Computed values

With LC-ωPBE-D3(BJ)/SMD//B3LYP-D4, we obtain for F⁻-mediated hydrolysis of the Si–O linkage in the SiO2 model compound Si(OH)2F-OSi(OH)3 under aqueous conditions (1 M etchant, 3 more waters treated explicitly, associative channel) (remark: this method missed its lab check; in ωB97M-V/SMD it lies below a neighboring minimum, so is no barrier from that side) a Gibbs free energy of the first transition state (Si-O bond formation) relative to the separated reactants at 25 °C of 21.6 kJ mol⁻¹.
Calculations on a two-atom system of uncharged V and Lu in free space (lowest-energy electronic state found) with scalar-relativistic r²SCAN yield an E(next) − E(lowest) for the electron configurations found at R = 0.45 Å of 0.99 eV, an E(next) − E(lowest) for the electron configurations found at R = 0.5 Å of 0.89 eV, an E(next) − E(lowest) for the electron configurations found at R = 0.7 Å of 0.37 eV, an E(next) − E(lowest) for the electron configurations found at R = 0.8 Å of 0.73 eV, an E(next) − E(lowest) for the electron configurations found at R = 0.9 Å of 0.94 eV and an E(next) − E(lowest) for the electron configurations found at R = 1 Å of 0.98 eV.
Calculations on an adlayer of atomic C on Si-terminated NbSi2(10-12) (1.53 nm² cell) with rev-vdW-DF2 (remark: not checked against measurements; the surface itself rearranges) yield a mean energy of formation per adsorbate from CH4(g) and H2(g) at 2.0 per nm² of 1.84 eV, a mean energy of formation per adsorbate from CH4(g) and H2(g) at 3.9 per nm² of 2.02 eV and a mean energy of formation per adsorbate from CH4(g) and H2(g) at 10.4 per nm² of 2.19 eV.
Calculations on an O atom (bonded to 2 In and 2 Zn; 3.22 Å from the defect) at interstitial H (charge +1; as a hydroxyl; nearest metals Ga at 2.4 Å, In at 2.7 Å, Ga at 2.8 Å, Zn at 2.9 Å and In at 3.5 Å) in amorphous InGaZnO4 of low density (5.53 g/cm³) with DFT (r2SCAN) (remark: not checked against measurements; a learned potential made the glass; without the cell's charged background, about 0.2 eV higher per unit of positive charge; with the core hole its sign may differ) yield an initial-state O 1s core-level binding energy shift relative to the O average in the defect-free film of 0.12 eV and an O 1s binding energy shift without final-state effects, relative to the same atom in the absence of the defect of -0.02 eV.